Computed values

crystal & space group & case & method & Bader charge of Mg (ground state) [e] & change in the Bader charge of Mg (from the perfect crystal) [e] \\
\hline
magnesium oxide & Fm$\bar{3}$m & Sn atom occupying a Mg lattice site ($\mathrm{Sn_{Mg}}$), charge +2, atom: Mg with 6 O at 2.04 to 2.16 Å, 3.1 Å from the defect & r2SCAN & 1.67 & 0.00 \\